DFT results

AMSET without the carriers' screening of phonons (r²SCAN's bands fitted to HSE06's, with spin-orbit coupling) gives Cd3Te2S (Cmc21) (temperature: 900, bands: hse06, carriers: electrons, doping: 19) a relative contribution of polar optical phonons to electron scattering in the pure crystal at 900 K of 94 %, an inverse electron lifetime due to polar phonons in the impurity-free crystal at 900 K of 118.8 per ps, an electron conductivity σn at 900 K (10¹⁹ electrons/cm³, AMSET) of 127 S/cm and a thermoelectric power from AMSET for 10¹⁹ electrons/cm³ at 900 K of -188 uV/K.